Q: What does optB88-vdW//rev-vdW-DF2 give for the reaction SiH<sub>2</sub>Cl<sub>2</sub>* → SiH<sub>2</sub>Cl* + Cl* on Si-terminated MnP-type RhSi(011) (axes b < a < c) precovered with 10.1 F per nm² (surface cell area 1.58 nm²) (remark: the same calculation in rev-vdW-DF2 missed its lab check on clean surfaces' barriers; the surface itself rearranges; the layer rearranges into a lower form than its reference; the layer has a lower arrangement that the search missed; counts from the reactant's rearranged layer; the top may be too high, as its layer is in a higher form than the reactant's; may include a further rebuilding of the surface; only an estimate, as no saddle converged)?
A: The energy barrier for the surface reaction from the adsorbed initial state is 0.67 eV.

Q: What does r2SCAN+rVV10//rev-vdW-DF2 give for the carbon-depositing step CHCHC* → C<sub>2</sub>H<sub>2</sub>* + C* on aluminum-terminated NiAl(100) (remark: the same calculation in rev-vdW-DF2 missed its lab check)?
A: The energy barrier for the surface reaction from the adsorbed initial state is 0.99 eV.